Computed values

formula; symmetry; system; theory; remark; result
MgInAl2Si2(100); Pmn2_1, #31; film 6.0 angstroms in thickness; DFT-PBE; doubtful: it includes the strain energy of another functional's geometry; surface energy 0.60 J/m2
BiSbTe3; R3m, #160; 2D sheet, 1-layer slab; r2SCAN+D3(BJ); doubtful: it includes the strain energy of another functional's geometry; formation energy from the elements -0.13 eV atom⁻¹
ordered In0.5Ga0.5As0.75Sb0.25; P3m1, #156; neutral As on the Ga site (AsGa) (next to 4 As), 32-atom simulation cell; rev-vdW-DF2; -; "mean outward relaxation of the nearest neighbours around the defect 0.096 angstrom; maximum displacement of a host atom from its unrelaxed position 0.143 angstrom"
ZrTiNiSi3(010); Amm2, #38; film 7.4 angstroms in thickness; DFT-PBEsol; -; electronic DOS in a window of about ±0.2 eV centered on the Fermi energy 0.704 states/eV per atom
Sb2STe2; R3m; Se substituting for S, 1 in 7; PBE+D3(BJ); -; substitution energy 0.06 eV
PtPdTe4; P2_1/c, #14; -; DFT-PBEsol; -; "cell length a 6.597 angstrom; b lattice parameter 6.587 angstrom; lattice parameter c 6.567 angstrom; density 9.449 g/cm^3; mean distance to the closest neighbouring atom 2.705 angstrom; ∠(a, c) of the conventional cell 90.81 deg"
rutile MnF2; P42/mnm; (001) surface, 9.9 Å film; PBEsol+U; not the ground state; ionization potential (IP) 5.43 eV
MoSSe; P3m1; Sb substituting for Mo (site 4 of 4), 8.33% Sb; PBE+D3(BJ); doubtful; "total magnetic moment per cell 0.348 μ_B; largest local magnetic moment (spin contribution) 0.121 μ_B"
Ba3Sr; Fm-3m; -; SevenNet-l3i5 (machine-learned potential); -; atomic volume 62.8 A^3/atom
TiSnS4; P2/m, #10; Bi on the Ti site (BiTi), sublattice concentration 1/4; PBE+D3(BJ); -; substitution energy 3.47 eV
marcasite CrSb2(010); -; film 3.4 angstroms in thickness; DFT-PBEsol; not the ground state; work function 4.57 eV
ordered Mg0.5Zn0.5GeO2; Pm, #6; -; DFT-PBEsol; -; "maximum zone-centre vibrational frequency of the computational cell 655.1 cm^-1; mixing energy relative to MgGeO2 and ZnGeO2 in the Pm structure 15.66 meV/atom"
PtS; P42/mmc; (101) surface, 18.3 Å film; DFT (r2SCAN); doubtful: it includes the strain energy of another functional's geometry; surface energy 0.91 J/m2
ordered In0.2Ga0.4Al0.4As; I-4m2, #119; -; PET-OMAD-S (machine-learned potential); -; frequency of the lowest Γ-point optical mode (negative values denote imaginary frequencies) 47.39 cm^-1
ordered Hf0.5Zr0.5O2(100); Cmmm, #65; film 13.8 angstroms in thickness; HSE06@PBE; -; electron affinity χ 2.94 eV
TiNbCN(11-20); R3m, #160; film 6.1 angstroms in thickness; DFT-PBEsol; -; electronic DOS in a window of about ±0.2 eV centered on the Fermi energy 0.447 states/eV per atom
Nb4W4Al23Zn; I4/mmm, #139; -; DFT (r2SCAN); -; "cell length a 7.627 angstrom; lattice parameter c 16.80 angstrom"
Y2PBrCl2; Pmmm, #47; -; DFT-PBE; doubtful: it includes the strain energy of another functional's geometry; formation energy from the elements -1.69 eV atom⁻¹
ordered In0.5Al0.5P0.5As0.5; P3m1, #156; Mg on the Al site (MgAl), sublattice concentration 1/9; DFT-PBEsol; -; "cell length a 4.061 angstrom; lattice parameter c 6.772 angstrom; doped-site bond distance d_avg, averaged over the 4 nearest neighbours 2.556 angstrom; per-atom volume change ΔV/V_0 0.540 %"
PdNiGeSi; Pmn2_1, #31; -; PET-OMat-S (machine-learned potential); without LO-TO splitting; top zone-centre optical mode 399 cm^-1
C54 TiSi2; Fddd; Ga substituting for Si, 25% Ga; DFT (r2SCAN); -; electronic DOS in a window of about ±0.4 eV centered on the Fermi energy 0.473 states/eV per atom
WMoSi4; Cmme; (110) surface, 7.8 Å film; rev-vdW-DF2; -; electronic DOS in a window of about ±0.2 eV centered on the Fermi energy 0.453 states/eV per atom
ordered Sn0.5Si0.5O2; I4_1/amd, #141; Ta on the Sn site (TaSn), 16.7% Ta substitution; DFT-PBE; -; "cell length a 6.605 angstrom; lattice parameter c 6.121 angstrom; doped-site bond distance d_avg, averaged over the 8 nearest neighbours 2.135 angstrom; per-atom volume change ΔV/V_0 1.179 %"
Zr3TiC4; Pm-3m; neutral Ti-on-Zr antisite, 32-atom cell; r2SCAN+rVV10; -; electronic DOS in a window of about ±0.4 eV centered on the Fermi energy 0.142 states/eV per atom